- atomic H adsorbed on Ni-terminated δ-Ni2Si(100) (axes b < a < c) precovered with 22.9 Ni per nm², 1.05 nm² cell: r2SCAN+rVV10//rev-vdW-DF2 (remark: the same calculation in rev-vdW-DF2 missed its lab check on clean surfaces; may include the slab's own magnetism) formation energy relative to H2(g) -0.59 eV, ΔE_ads relative to the clean surface (positive = weaker adsorption) -0.25 eV
- CH3NCHCCH2 on the θ-CuAl2(101) surface terminated by Al and Cu: rev-vdW-DF2 (remark: this method missed its lab check) formation energy (gas-phase references: CH4, NH3, H2) 3.88 eV